Relaxed structures from a DFT study of B on Si's site at the C core of the basal 90° Shockley partial in SiC (P63mc)

They can include metastable forms and reference structures, such as a clean host or a free molecule. Learned potentials proposed many of the starting structures, and made any amorphous part.

The defect in the dipole's cell (BC448Si447, charge +1), relaxed in r2SCAN:
896
Lattice="19.5304 -20.1947 -1.4829 17.7455 20.1947 1.5496 0 0 12.3107" pbc="T T T"
C 7.042 -2.98 -0.104
Si 5.355 -2.255 -0.113
C 19.102 -17.97 -0.034
Si 20.903 -17.345 -0.035
C 20.983 -15.451 -0.011
C 15.688 -15.423 -0.012
Si 17.464 -14.798 -0.007
Si 22.777 -14.827 -0.004
C 17.498 -12.906 0.014
C 22.814 -12.922 0.022
Si 15.736 -12.271 0.016
Si 21.041 -12.286 0.021
Si 26.389 -12.318 0.045
C 10.428 -10.413 0.025
C 15.734 -10.394 0.034
C 21.051 -10.391 0.04
Si 13.961 -9.772 0.033
Si 19.271 -9.759 0.042
Si 24.619 -9.751 0.049
C 8.648 -7.948 0.005
Si 10.419 -7.346 0.035
C 31.812 -5.316 0.027
Si 6.947 -4.85 -0.038
Si 28.18 -4.594 0.039
C 33.731 -2.809 -0.006
C 28.173 -2.619 0.008
Si 31.963 -2.155 -0.019
C 26.399 -10.399 0.052
C 13.937 -7.895 0.05
C 19.248 -7.862 0.061
C 24.615 -7.833 0.064
C 29.973 -7.827 0.052
Si 15.691 -7.254 0.061
Si 21.02 -7.231 0.066
Si 26.398 -7.185 0.066
C 10.409 -5.499 0.056
C 15.638 -5.371 0.084
C 20.966 -5.338 0.087
C 26.383 -5.261 0.08
Si 12.136 -4.812 0.084
Si 17.385 -4.726 0.09
Si 22.735 -4.696 0.094
C 12.083 -2.931 0.137
C 17.266 -2.834 0.112
C 22.622 -2.8 0.122
Si 10.32 -2.41 0.116
Si 15.461 -2.22 0.117
Si 20.789 -2.19 0.117
Si 26.249 -2.101 0.127
C 20.583 -0.304 0.136
Si 18.769 0.323 0.128
C 15.249 -0.334 0.151
Si 13.418 0.277 0.196
Si 24.059 0.386 0.183
C 25.933 -0.218 0.289
C 9.894 -0.577 0.453
C 8.323 -0.564 1.088
C 29.619 -0.201 1.331
C 4.451 -2.874 1.441
Si 7.9 -2.395 1.434
Si 2.723 -2.214 1.447
C 2.935 -0.318 1.411
Si 4.764 0.292 1.362
Si 31.426 0.394 1.445
C 4.939 2.182 1.427
Si 6.78 2.765 1.434
Si 18.248 -17.331 1.508
C 23.657 -15.472 1.53
C 18.328 -15.44 1.528
Si 14.835 -14.771 1.532
Si 20.111 -14.811 1.532
Si 7.768 -7.347 1.538
C 7.782 -5.493 1.52
C 30.998 -2.761 1.534
Si 34.671 -2.187 1.527
Si 29.209 -2.071 1.51
C 34.875 -0.291 1.49
Si 36.685 0.334 1.501
C 31.585 2.278 1.505
Si 33.365 2.888 1.517
Si 28.165 3.032 1.545
C 6.821 4.674 1.492
C 28.18 4.872 1.546
Si 29.95 5.459 1.545
Si 10.43 10.433 1.544
C 15.801 12.31 1.53
C 21.103 12.285 1.533
Si 17.587 12.931 1.527
Si 22.876 12.89 1.534
Si 12.242 12.971 1.528
C 17.647 14.826 1.505
C 22.916 14.767 1.509
Si 14.1 15.483 1.504
Si 19.44 15.452 1.5
C 19.559 17.35 1.468
Si 17.814 17.995 1.47
C 14.856 -12.891 1.552
C 20.15 -12.912 1.555
C 25.488 -12.947 1.576
Si 13.092 -12.265 1.553
Si 18.383 -12.28 1.557
Si 23.712 -12.297 1.567
C 13.087 -10.401 1.569
C 18.387 -10.392 1.576
C 23.724 -10.39 1.584
Si 11.312 -9.799 1.567
Si 16.611 -9.761 1.577
Si 21.941 -9.755 1.584
Si 27.291 -9.752 1.594
C 11.299 -7.939 1.577
C 16.585 -7.872 1.597
C 21.927 -7.85 1.602
C 27.296 -7.822 1.601
Si 13.051 -7.292 1.593
Si 18.348 -7.241 1.603
Si 23.705 -7.213 1.607
Si 29.08 -7.179 1.591
C 13.016 -5.421 1.621
C 18.291 -5.353 1.625
C 23.665 -5.31 1.626
C 29.094 -5.241 1.579
Si 9.545 -4.915 1.598
Si 14.747 -4.75 1.63
Si 20.049 -4.714 1.63
Si 25.445 -4.652 1.629
Si 30.926 -4.667 1.566
C 10.51 2.083 1.648
C 15.938 2.201 1.65
C 21.255 2.229 1.643
C 26.435 2.39 1.644
Si 12.304 2.767 1.647
Si 17.7 2.837 1.639
Si 22.988 2.881 1.646
C 12.237 4.671 1.605
C 17.616 4.725 1.611
C 22.924 4.761 1.609
Si 8.629 5.282 1.56
Si 14.021 5.33 1.604
Si 19.378 5.366 1.606
Si 24.664 5.435 1.597
C 8.637 7.216 1.555
C 13.992 7.238 1.579
C 19.34 7.258 1.583
C 24.645 7.301 1.577
C 29.954 7.323 1.562
Si 12.204 7.861 1.57
Si 17.559 7.88 1.578
Si 22.87 7.898 1.579
Si 28.18 7.928 1.565
C 12.207 9.776 1.551
C 17.552 9.771 1.557
C 22.858 9.768 1.562
Si 15.777 10.406 1.551
Si 21.091 10.399 1.556
Si 26.398 10.386 1.566
C 9.566 -3.085 1.654
C 14.646 -2.858 1.663
C 19.93 -2.821 1.652
C 25.359 -2.745 1.661
Si 12.861 -2.261 1.681
Si 18.116 -2.203 1.653
Si 23.491 -2.164 1.663
C 17.92 -0.317 1.667
C 23.249 -0.28 1.707
Si 16.102 0.307 1.681
Si 21.425 0.341 1.673
C 12.575 -0.377 1.765
Si 10.707 0.185 1.891
Si 26.639 0.554 1.903
Si 7.491 0.209 2.742
Si 28.842 0.556 2.839
C 5.623 -0.36 2.874
C 19.103 -17.97 3.044
Si 20.903 -17.345 3.043
Si 6.94 -4.851 3.045
C 7.02 -2.978 2.991
Si 5.341 -2.254 2.973
C 32.238 -0.265 2.988
Si 2.076 0.321 2.958
Si 34.041 0.351 3.028
C 7.686 2.104 2.964
C 2.241 2.212 2.981
Si 4.057 2.826 2.975
Si 5.931 5.33 3.033
C 14.977 14.842 3.045
C 20.294 14.809 3.044
Si 22.078 15.423 3.039
Si 16.782 15.465 3.041
C 16.896 17.364 3.015
C 20.983 -15.451 3.067
C 15.689 -15.423 3.066
Si 17.464 -14.798 3.071
Si 22.777 -14.827 3.073
C 17.498 -12.906 3.092
C 22.814 -12.922 3.1
Si 15.737 -12.271 3.094
Si 21.041 -12.286 3.099
Si 26.389 -12.318 3.123
C 10.429 -10.411 3.103
C 15.734 -10.394 3.112
C 21.051 -10.39 3.118
C 26.399 -10.399 3.129
Si 13.961 -9.773 3.113
Si 19.271 -9.758 3.119
Si 24.619 -9.751 3.127
C 8.647 -7.949 3.084
C 13.938 -7.897 3.131
C 19.248 -7.862 3.139
C 24.615 -7.832 3.142
C 29.974 -7.828 3.13
Si 10.419 -7.35 3.117
Si 15.693 -7.255 3.14
Si 21.019 -7.231 3.144
Si 26.398 -7.183 3.143
C 10.41 -5.503 3.142
C 31.814 -5.318 3.106
Si 28.179 -4.585 3.116
C 33.737 -2.812 3.072
C 28.171 -2.604 3.082
Si 31.97 -2.155 3.06
C 34.205 2.24 3.052
C 29.014 2.399 3.052
Si 9.547 2.689 3.139
Si 30.772 2.952 3.055
C 9.529 4.623 3.119
C 14.936 4.709 3.149
C 20.277 4.737 3.149
C 25.547 4.834 3.136
C 30.813 4.82 3.077
Si 11.321 5.293 3.134
Si 16.709 5.353 3.145
Si 22.03 5.385 3.144
Si 27.3 5.474 3.096
C 11.311 7.218 3.111
C 16.672 7.251 3.12
C 21.997 7.269 3.121
C 27.296 7.33 3.102
Si 9.531 7.861 3.095
Si 14.885 7.871 3.115
Si 20.22 7.885 3.118
Si 25.52 7.918 3.113
C 9.537 9.786 3.083
C 14.883 9.772 3.093
C 20.209 9.768 3.098
C 25.512 9.776 3.106
Si 13.106 10.414 3.087
Si 18.439 10.404 3.092
Si 23.739 10.389 3.099
C 13.127 12.328 3.07
C 18.46 12.3 3.07
C 23.741 12.261 3.079
Si 14.922 12.943 3.066
Si 20.238 12.92 3.068
C 15.641 -5.373 3.165
C 20.966 -5.338 3.165
C 26.383 -5.258 3.157
Si 12.137 -4.816 3.165
Si 17.387 -4.727 3.17
Si 22.735 -4.695 3.171
C 12.083 -2.932 3.214
C 17.273 -2.834 3.193
C 22.622 -2.798 3.197
Si 10.321 -2.409 3.236
Si 15.474 -2.219 3.204
Si 20.789 -2.189 3.193
Si 26.227 -2.082 3.208
C 15.254 -0.334 3.231
C 20.586 -0.304 3.209
Si 18.77 0.323 3.203
C 13.245 2.169 3.2
C 18.607 2.214 3.181
C 23.869 2.261 3.189
Si 15.019 2.816 3.184
Si 20.356 2.852 3.178
Si 25.568 2.977 3.18
Si 13.425 0.277 3.277
Si 24.051 0.372 3.271
C 25.846 -0.224 3.376
C 9.897 -0.575 3.534
C 8.316 -0.559 4.169
C 29.625 -0.197 4.394
Si 4.761 0.293 4.442
C 4.446 -2.874 4.526
Si 7.896 -2.391 4.523
Si 2.72 -2.214 4.529
C 2.932 -0.318 4.49
Si 31.417 0.388 4.514
C 4.938 2.183 4.506
Si 6.779 2.767 4.514
C 19.562 17.35 4.545
Si 17.816 17.995 4.547
C 18.007 19.891 4.522
Si 18.247 -17.331 4.586
C 23.657 -15.472 4.608
C 18.328 -15.441 4.606
Si 14.834 -14.772 4.607
Si 20.111 -14.811 4.61
C 14.856 -12.892 4.629
C 20.15 -12.913 4.633
Si 13.092 -12.265 4.631
Si 18.383 -12.28 4.634
Si 23.712 -12.296 4.645
C 13.087 -10.401 4.648
Si 11.312 -9.799 4.646
Si 7.768 -7.346 4.617
C 7.78 -5.491 4.6
Si 30.925 -4.665 4.642
C 30.999 -2.761 4.61
Si 34.673 -2.187 4.605
Si 29.21 -2.057 4.583
C 34.88 -0.292 4.571
Si 36.687 0.334 4.58
C 31.588 2.275 4.582
Si 33.364 2.886 4.593
Si 28.167 3.028 4.61
C 6.82 4.675 4.57
C 28.18 4.872 4.622
Si 8.628 5.282 4.64
Si 29.95 5.458 4.62
C 8.636 7.216 4.633
C 29.954 7.324 4.639
Si 12.205 7.861 4.648
Si 28.181 7.929 4.642
C 12.207 9.776 4.629
C 17.552 9.771 4.635
C 22.857 9.768 4.64
Si 10.43 10.433 4.622
Si 15.777 10.406 4.629
Si 21.09 10.399 4.634
Si 26.397 10.385 4.644
C 15.801 12.31 4.608
C 21.101 12.285 4.611
Si 17.587 12.931 4.605
Si 22.874 12.889 4.613
Si 12.243 12.97 4.607
C 17.647 14.825 4.583
C 22.912 14.766 4.588
Si 14.102 15.482 4.582
Si 19.441 15.452 4.578
C 25.488 -12.947 4.654
C 18.387 -10.392 4.654
C 23.724 -10.39 4.661
Si 16.612 -9.761 4.656
Si 21.941 -9.755 4.661
Si 27.291 -9.751 4.672
C 11.299 -7.938 4.658
C 16.585 -7.872 4.676
C 21.926 -7.851 4.68
C 27.296 -7.821 4.678
Si 13.051 -7.292 4.673
Si 18.348 -7.241 4.682
Si 23.705 -7.212 4.684
Si 29.08 -7.177 4.668
C 13.015 -5.421 4.701
C 18.291 -5.353 4.705
C 23.664 -5.311 4.704
C 29.093 -5.238 4.655
Si 9.543 -4.912 4.687
Si 14.747 -4.75 4.711
Si 20.049 -4.714 4.709
Si 25.443 -4.651 4.707
C 14.645 -2.858 4.743
C 19.931 -2.82 4.732
C 25.351 -2.748 4.741
Si 18.117 -2.202 4.735
Si 23.484 -2.16 4.742
C 17.923 -0.316 4.745
C 10.511 2.08 4.728
C 15.939 2.201 4.728
C 21.25 2.229 4.722
C 26.433 2.39 4.715
Si 12.305 2.766 4.728
Si 17.7 2.837 4.717
Si 22.984 2.88 4.721
C 12.237 4.67 4.683
C 17.616 4.725 4.688
C 22.922 4.762 4.687
Si 14.021 5.329 4.682
Si 19.379 5.366 4.684
Si 24.662 5.437 4.674
C 13.993 7.238 4.657
C 19.341 7.258 4.66
C 24.644 7.304 4.655
Si 17.559 7.88 4.656
Si 22.869 7.898 4.657
C 9.561 -3.084 4.76
Si 12.86 -2.261 4.766
C 12.577 -0.379 4.845
C 23.22 -0.28 4.791
Si 16.105 0.307 4.761
Si 21.417 0.339 4.755
Si 10.71 0.18 4.976
Si 26.623 0.546 4.956
Si 7.493 0.209 5.822
Si 28.833 0.55 5.891
C 5.623 -0.359 5.952
Si 2.076 0.322 6.038
C 7.685 2.105 6.042
C 19.101 -17.97 6.123
Si 20.902 -17.345 6.121
C 20.983 -15.451 6.145
C 15.688 -15.424 6.143
Si 17.463 -14.799 6.148
Si 6.943 -4.846 6.127
C 7.028 -2.973 6.082
C 33.736 -2.812 6.15
Si 5.346 -2.253 6.056
Si 31.969 -2.154 6.136
C 32.236 -0.265 6.064
Si 34.038 0.351 6.104
C 2.24 2.213 6.06
C 34.205 2.24 6.129
C 29.01 2.395 6.124
Si 4.057 2.826 6.054
Si 30.769 2.948 6.126
Si 5.931 5.331 6.111
C 13.128 12.328 6.148
C 18.459 12.3 6.148
Si 14.922 12.942 6.144
Si 20.237 12.92 6.146
C 14.978 14.841 6.124
C 20.293 14.809 6.122
Si 22.076 15.424 6.119
Si 16.782 15.464 6.118
C 16.898 17.363 6.093
Si 22.777 -14.827 6.151
C 17.498 -12.907 6.169
C 22.814 -12.922 6.178
Si 15.736 -12.271 6.171
Si 21.041 -12.286 6.176
Si 26.389 -12.318 6.201
C 10.428 -10.414 6.181
C 15.734 -10.394 6.19
C 21.051 -10.391 6.196
C 26.399 -10.398 6.207
Si 13.961 -9.772 6.191
Si 19.271 -9.759 6.197
Si 24.618 -9.751 6.204
C 8.648 -7.948 6.162
C 13.937 -7.895 6.211
C 19.248 -7.862 6.217
C 24.615 -7.832 6.22
C 29.973 -7.827 6.207
Si 10.418 -7.344 6.2
Si 15.692 -7.254 6.219
Si 21.019 -7.231 6.222
Si 26.398 -7.183 6.221
C 10.407 -5.495 6.228
C 15.639 -5.372 6.246
C 20.966 -5.338 6.243
C 26.382 -5.259 6.234
C 31.813 -5.318 6.184
Si 12.134 -4.813 6.246
Si 17.385 -4.726 6.249
Si 22.734 -4.696 6.249
Si 28.178 -4.583 6.191
C 28.168 -2.604 6.157
Si 9.548 2.682 6.222
Si 25.566 2.977 6.247
C 9.529 4.62 6.198
C 14.936 4.708 6.227
C 20.277 4.738 6.228
C 25.546 4.834 6.212
C 30.812 4.818 6.152
Si 11.321 5.292 6.212
Si 16.709 5.352 6.222
Si 22.029 5.385 6.222
Si 27.3 5.473 6.17
C 11.311 7.217 6.189
C 16.672 7.251 6.198
C 21.997 7.269 6.199
C 27.295 7.33 6.179
Si 9.531 7.861 6.173
Si 14.885 7.871 6.193
Si 20.22 7.885 6.196
Si 25.52 7.918 6.191
C 9.537 9.786 6.161
C 14.883 9.771 6.171
C 20.209 9.769 6.176
C 25.512 9.776 6.184
Si 13.106 10.414 6.165
Si 18.439 10.404 6.17
Si 23.738 10.39 6.176
C 23.74 12.261 6.157
C 12.076 -2.931 6.295
C 17.267 -2.834 6.275
C 22.619 -2.8 6.277
Si 15.462 -2.22 6.291
Si 20.788 -2.188 6.273
Si 26.224 -2.082 6.282
C 15.256 -0.334 6.31
C 20.577 -0.304 6.29
Si 18.768 0.323 6.284
Si 24.041 0.371 6.341
C 13.246 2.167 6.279
C 18.606 2.215 6.26
C 23.867 2.261 6.265
Si 15.019 2.816 6.263
Si 20.355 2.853 6.256
Si 10.314 -2.414 6.356
C 25.837 -0.224 6.445
Si 13.428 0.274 6.358
C 9.892 -0.576 6.618
C 8.319 -0.552 7.25
C 29.618 -0.2 7.463
Si 4.768 0.294 7.52
C 4.442 -2.873 7.603
Si 7.926 -2.389 7.617
Si 2.718 -2.213 7.606
C 2.936 -0.318 7.569
Si 31.409 0.389 7.583
C 4.939 2.184 7.584
Si 6.779 2.766 7.592
C 6.82 4.675 7.648
C 19.558 17.35 7.625
Si 17.814 17.995 7.627
C 18.005 19.892 7.603
Si 18.245 -17.331 7.664
C 23.657 -15.472 7.686
C 18.326 -15.441 7.684
Si 14.834 -14.772 7.684
Si 20.11 -14.811 7.688
C 14.856 -12.893 7.706
C 20.15 -12.913 7.711
C 25.488 -12.947 7.732
Si 13.092 -12.267 7.708
Si 18.382 -12.28 7.712
Si 23.712 -12.297 7.722
C 13.087 -10.404 7.725
C 18.387 -10.393 7.732
C 23.724 -10.39 7.739
Si 11.313 -9.802 7.722
Si 16.612 -9.761 7.733
Si 21.941 -9.756 7.739
Si 27.291 -9.752 7.749
C 11.301 -7.944 7.733
Si 7.773 -7.34 7.694
Si 29.08 -7.178 7.744
C 7.788 -5.484 7.678
C 29.092 -5.24 7.731
Si 30.924 -4.665 7.719
C 30.996 -2.761 7.687
Si 34.668 -2.187 7.683
Si 29.207 -2.061 7.656
C 34.869 -0.291 7.653
Si 36.682 0.335 7.66
C 31.586 2.275 7.657
Si 33.362 2.885 7.668
Si 28.166 3.029 7.678
C 28.179 4.871 7.698
Si 8.628 5.283 7.716
Si 24.662 5.436 7.749
Si 29.949 5.457 7.695
C 8.636 7.217 7.71
C 13.992 7.237 7.734
C 19.341 7.258 7.738
C 24.644 7.302 7.734
C 29.954 7.323 7.716
Si 12.204 7.861 7.725
Si 17.559 7.88 7.734
Si 22.869 7.898 7.735
Si 28.18 7.927 7.719
C 12.207 9.776 7.706
C 17.552 9.771 7.713
C 22.858 9.768 7.718
Si 10.43 10.434 7.699
Si 15.777 10.406 7.707
Si 21.09 10.399 7.711
Si 26.398 10.386 7.722
C 15.801 12.31 7.686
C 21.102 12.285 7.689
Si 17.587 12.931 7.683
Si 22.875 12.891 7.691
Si 12.243 12.971 7.684
C 17.646 14.825 7.662
C 22.913 14.767 7.667
Si 14.101 15.482 7.659
Si 19.439 15.452 7.656
C 16.586 -7.873 7.754
C 21.926 -7.851 7.757
C 27.296 -7.821 7.756
Si 13.048 -7.286 7.753
Si 18.349 -7.241 7.759
Si 23.704 -7.213 7.762
C 13.008 -5.413 7.785
C 18.292 -5.354 7.782
C 23.663 -5.311 7.781
Si 9.552 -4.875 7.784
Si 14.74 -4.748 7.791
Si 20.049 -4.714 7.787
Si 25.442 -4.653 7.783
C 14.622 -2.859 7.83
C 19.931 -2.82 7.81
C 25.35 -2.749 7.818
Si 18.118 -2.202 7.813
Si 23.483 -2.162 7.82
C 17.922 -0.316 7.825
Si 16.105 0.308 7.839
Si 21.413 0.34 7.833
C 10.51 2.064 7.812
C 15.94 2.201 7.806
C 21.25 2.23 7.8
C 26.431 2.393 7.786
Si 12.301 2.759 7.806
Si 17.7 2.837 7.795
Si 22.983 2.881 7.795
C 12.236 4.666 7.76
C 17.616 4.726 7.767
C 22.922 4.762 7.765
Si 14.019 5.327 7.759
Si 19.379 5.366 7.762
C 9.601 -3.043 7.934
Si 12.816 -2.266 7.869
C 12.581 -0.38 7.92
C 23.219 -0.281 7.867
Si 26.612 0.549 8.007
Si 10.72 0.137 8.072
Si 7.516 0.208 8.896
Si 28.818 0.556 8.941
C 5.633 -0.359 9.033
C 7.015 -2.981 9.144
Si 5.342 -2.251 9.128
C 32.206 -0.264 9.149
Si 2.077 0.322 9.115
C 7.686 2.105 9.121
C 2.24 2.213 9.138
Si 4.057 2.826 9.131
C 19.101 -17.97 9.2
Si 20.902 -17.345 9.198
C 20.982 -15.451 9.223
C 15.686 -15.423 9.221
Si 17.463 -14.799 9.226
Si 22.777 -14.827 9.229
C 17.498 -12.907 9.247
Si 15.736 -12.272 9.248
C 8.648 -7.952 9.238
Si 6.941 -4.849 9.199
C 33.729 -2.809 9.228
C 28.164 -2.61 9.233
Si 31.959 -2.157 9.214
Si 34.028 0.353 9.187
C 34.199 2.24 9.208
C 29.008 2.393 9.196
Si 30.768 2.95 9.197
C 30.811 4.818 9.229
Si 5.931 5.331 9.189
Si 27.302 5.471 9.247
Si 9.531 7.861 9.25
C 9.537 9.786 9.238
C 14.883 9.771 9.249
Si 13.106 10.414 9.243
Si 18.439 10.404 9.248
C 13.127 12.328 9.226
C 18.46 12.3 9.226
C 23.744 12.264 9.234
Si 14.921 12.943 9.222
Si 20.237 12.919 9.224
C 14.976 14.842 9.202
C 20.292 14.809 9.2
Si 22.076 15.424 9.196
Si 16.781 15.465 9.196
C 16.895 17.364 9.172
C 22.814 -12.922 9.255
Si 21.041 -12.286 9.254
Si 26.389 -12.318 9.278
C 10.429 -10.414 9.258
C 15.734 -10.394 9.268
C 21.051 -10.391 9.273
C 26.399 -10.399 9.285
Si 13.961 -9.773 9.268
Si 19.271 -9.759 9.275
Si 24.618 -9.751 9.282
C 13.938 -7.896 9.286
C 19.249 -7.862 9.295
C 24.614 -7.833 9.297
C 29.973 -7.828 9.284
Si 10.42 -7.355 9.27
Si 15.692 -7.255 9.295
Si 21.02 -7.231 9.299
Si 26.398 -7.185 9.298
C 10.411 -5.521 9.295
C 15.64 -5.374 9.321
C 20.967 -5.338 9.321
C 26.382 -5.26 9.312
C 31.811 -5.316 9.262
Si 12.105 -4.777 9.321
Si 17.385 -4.726 9.325
Si 22.735 -4.696 9.327
Si 28.177 -4.589 9.267
C 17.269 -2.834 9.348
C 18.608 2.215 9.339
C 23.869 2.262 9.342
Si 9.546 2.687 9.292
Si 15.019 2.816 9.34
Si 20.356 2.853 9.334
Si 25.568 2.978 9.316
C 9.528 4.623 9.273
C 14.936 4.708 9.304
C 20.277 4.738 9.306
C 25.548 4.832 9.291
Si 11.32 5.292 9.288
Si 16.709 5.353 9.3
Si 22.03 5.385 9.299
C 11.311 7.217 9.266
C 16.672 7.251 9.276
C 21.997 7.269 9.277
C 27.296 7.327 9.257
Si 14.884 7.87 9.27
Si 20.22 7.885 9.274
Si 25.52 7.917 9.268
C 20.209 9.768 9.254
C 25.512 9.774 9.261
Si 23.74 10.391 9.254
C 11.935 -2.893 9.377
C 22.622 -2.799 9.357
B 10.311 -2.406 9.393
Si 15.466 -2.22 9.36
Si 20.789 -2.189 9.352
Si 26.226 -2.094 9.356
C 15.255 -0.333 9.386
C 20.582 -0.303 9.372
Si 13.425 0.276 9.433
Si 18.768 0.323 9.363
Si 24.032 0.376 9.412
C 13.248 2.168 9.355
C 25.843 -0.226 9.509
C 9.923 -0.71 9.688
C 8.347 -0.58 10.317
Si 7.939 -2.398 10.638
C 2.936 -0.318 10.645
C 29.528 -0.195 10.555
Si 4.768 0.294 10.596
Si 18.246 -17.331 10.741
C 4.446 -2.875 10.679
Si 2.72 -2.213 10.684
Si 29.188 -2.078 10.741
C 34.872 -0.291 10.726
Si 36.684 0.334 10.735
Si 31.401 0.406 10.674
C 4.939 2.183 10.662
C 31.576 2.281 10.738
Si 6.78 2.767 10.668
Si 33.362 2.888 10.748
C 6.82 4.675 10.726
C 17.646 14.826 10.739
C 22.912 14.765 10.743
Si 14.099 15.484 10.737
Si 19.439 15.452 10.734
C 19.558 17.35 10.703
Si 17.813 17.995 10.704
C 18.006 19.892 10.679
C 23.657 -15.472 10.763
C 18.326 -15.441 10.761
Si 14.834 -14.772 10.764
Si 20.111 -14.811 10.765
C 14.855 -12.893 10.784
C 20.15 -12.913 10.788
C 25.488 -12.947 10.809
Si 13.091 -12.266 10.786
Si 18.383 -12.28 10.79
Si 23.712 -12.297 10.8
C 13.087 -10.404 10.802
C 18.387 -10.393 10.809
C 23.724 -10.39 10.816
Si 11.313 -9.801 10.8
Si 16.612 -9.761 10.81
Si 21.941 -9.755 10.817
Si 27.291 -9.752 10.827
C 11.301 -7.944 10.811
C 16.586 -7.873 10.831
C 21.927 -7.851 10.835
C 27.295 -7.822 10.834
Si 7.774 -7.342 10.769
Si 13.047 -7.286 10.823
Si 18.349 -7.241 10.836
Si 23.705 -7.213 10.84
Si 29.08 -7.179 10.822
C 7.79 -5.486 10.75
C 13.008 -5.413 10.848
C 29.091 -5.241 10.809
Si 9.56 -4.886 10.814
Si 30.921 -4.664 10.797
C 9.624 -3.051 10.802
C 30.986 -2.753 10.765
Si 34.669 -2.187 10.76
Si 28.174 3.023 10.753
C 12.235 4.666 10.837
C 17.616 4.726 10.844
C 22.924 4.762 10.843
C 28.18 4.864 10.777
Si 8.628 5.283 10.793
Si 14.019 5.327 10.837
Si 19.379 5.366 10.84
Si 24.664 5.435 10.829
Si 29.949 5.456 10.773
C 8.636 7.217 10.788
C 13.992 7.237 10.812
C 19.341 7.258 10.816
C 24.645 7.301 10.811
C 29.954 7.32 10.794
Si 12.204 7.861 10.803
Si 17.558 7.88 10.812
Si 22.87 7.898 10.812
Si 28.18 7.927 10.797
C 12.207 9.776 10.784
C 17.552 9.771 10.79
C 22.859 9.769 10.796
Si 10.43 10.434 10.777
Si 15.777 10.406 10.784
Si 21.09 10.399 10.789
Si 26.397 10.384 10.799
C 15.801 12.31 10.764
C 21.103 12.285 10.767
Si 17.587 12.931 10.761
Si 22.876 12.89 10.768
Si 12.242 12.971 10.762
C 18.292 -5.354 10.859
C 23.665 -5.311 10.859
Si 14.739 -4.747 10.86
Si 20.049 -4.714 10.864
Si 25.445 -4.654 10.862
C 14.623 -2.857 10.886
C 19.931 -2.82 10.887
C 25.358 -2.747 10.899
Si 12.815 -2.263 10.888
Si 18.117 -2.202 10.888
Si 23.488 -2.163 10.9
C 17.921 -0.316 10.903
Si 16.103 0.309 10.915
Si 21.42 0.34 10.914
C 10.503 2.068 10.872
C 15.939 2.202 10.884
C 21.254 2.23 10.878
C 26.439 2.383 10.864
Si 12.3 2.76 10.878
Si 17.7 2.837 10.873
Si 22.987 2.883 10.874
C 12.57 -0.376 10.995
C 23.238 -0.279 10.95
Si 26.556 0.557 11.048
Si 10.693 0.161 11.104
Si 7.504 0.202 11.963
C 5.63 -0.362 12.107
Si 28.902 0.568 12.11
C 32.218 -0.262 12.217
Si 2.077 0.321 12.192
C 7.687 2.1 12.195
C 2.241 2.213 12.215
Si 4.057 2.826 12.208
C 16.894 17.364 12.249
Si 34.035 0.353 12.258
C 34.201 2.24 12.284
C 28.999 2.394 12.287
Si 30.774 2.954 12.288
C 9.529 4.62 12.35
C 30.809 4.818 12.31
Si 5.931 5.331 12.266
Si 27.303 5.472 12.327
C 11.311 7.217 12.344
C 27.297 7.327 12.334
Si 9.531 7.861 12.327
Si 14.884 7.871 12.348
Si 25.521 7.917 12.346
C 9.537 9.786 12.316
C 14.883 9.772 12.326
C 20.209 9.768 12.331
C 25.512 9.774 12.339
Si 13.106 10.414 12.32
Si 18.439 10.404 12.325
Si 23.74 10.391 12.332
C 13.127 12.328 12.303
C 18.46 12.3 12.303
C 23.744 12.263 12.312
Si 14.921 12.943 12.299
Si 20.238 12.919 12.301
C 14.976 14.842 12.279
C 20.293 14.809 12.277
Si 22.077 15.423 12.273
Si 16.781 15.465 12.274
C 13.244 2.17 12.432
C 18.608 2.215 12.416
C 23.876 2.264 12.42
Si 9.546 2.683 12.367
Si 15.017 2.816 12.417
Si 20.357 2.853 12.411
Si 25.576 2.976 12.415
C 14.936 4.709 12.382
C 20.278 4.738 12.383
C 25.551 4.83 12.367
Si 11.321 5.292 12.366
Si 16.709 5.353 12.378
Si 22.03 5.385 12.378
C 16.672 7.251 12.354
C 21.997 7.269 12.354
Si 20.22 7.885 12.351
C 18.006 19.892 13.755
